Computed values

We ran r²SCAN on a Zn atom (with a share of the trapped electrons; neighbours O at 1.96, 2.07 and 2.07 Å; nearest metal Zn at 2.75 Å; 1.81 Å from the defect) at an O vacancy with one H 3.3 Å away (charge -1; as H on metal; the missing O was bonded to 2 In and 2 Zn; the metals nearest to the vacant site are In at 1.6 Å, Zn at 1.8 Å, Zn at 2.0 Å, Zn at 2.3 Å and Zn at 3.6 Å) in amorphous In-Ga-Zn oxide (In:Ga:Zn = 5:1:6) (remark: a learned potential made the glass; it may ionize in a larger cell; metals trap two of the electrons, and in HSE06 such forms are almost never as stable as charge +1) and found that its gain of s electrons in the atom's sphere (relative to the same atom without the defect) is 0.06.